DFT results

Crystal  Symmetry  Case  Method  Remark  Result
orthorhombic HfO$_{2}$  Pca2$_{1}$, #29  Mg$_{\mathrm{Hf}}$–Si$_{\mathrm{Hf}}$, charge -3, spin 1/2, about C1 symmetry, nucleus: O with 1 Si at 1.70 Å and 2 Hf at 2.08 to 2.23 Å, 1.7 Å from the atom with the most spin  r²SCAN on HSE06 geometries  the electron may be partly the host's own; in a test radical the isotropic part was over 25% off the all-electron value  a$_{iso}$(¹⁷O) -44.2 MHz; electron–nuclear dipolar coupling constant T for ¹⁷O (A∥ = A$_{iso}$ + 2T) -6.61 MHz
corundum (Al$_{2}$O$_{3}$)  -  Ta$_{\mathrm{i}}$, charge -1, spin 1, about C1 symmetry, nucleus: O with 4 Al at 1.82 to 2.14 Å, 3.23 Å from the atom with the most spin  PBEsol on HSE06 geometries  this charge is never the stable one; the ground state is unsure  a$_{iso}$(¹⁷O) -22.4 MHz; electron–nuclear dipolar coupling constant T for ¹⁷O (A∥ = A$_{iso}$ + 2T) -2.37 MHz; ¹⁷O NQCC 2.29 MHz; spin-up minus spin-down electron count in the atom's Voronoi cell 0.052 electrons
m-ZrO$_{2}$  -  Ni$_{\mathrm{Zr}}$, charge -2, spin 1, about C1 symmetry, nucleus: O with 3 Zr at 2.11 to 2.22 Å and 1 Ni at 2.31 Å, 2.31 Å from the atom with the most spin  DD-PBE0 on HSE06 geometries  -  a$_{iso}$(¹⁷O) -10.9 MHz; electron–nuclear dipolar coupling constant T for ¹⁷O (A∥ = A$_{iso}$ + 2T) -2.51 MHz; ¹⁷O NQCC -0.77 MHz; spin-up minus spin-down electron count in the atom's Voronoi cell 0.022 electrons
HfZrO4  Pc  Si on Hf's site next to a vacancy of O, polar orthorhombic phase, Hf and Zr in alternate (001) planes, charge +1, spin 1/2, on the O site with 2 Hf and 2 Zr at a mean 2.19 Å, about C1 symmetry, nucleus: O with 2 Zr at 2.05 to 2.10 Å and 1 Hf at 2.14 Å, 5.09 Å from the atom with the most spin  PBEsol on HSE06 geometries  this charge is never the stable one  a$_{iso}$(¹⁷O) -7.76 MHz; electron–nuclear dipolar coupling constant T for ¹⁷O (A∥ = A$_{iso}$ + 2T) -2.11 MHz; ¹⁷O NQCC 1.56 MHz; spin-up minus spin-down electron count in the atom's Voronoi cell 0.015 electrons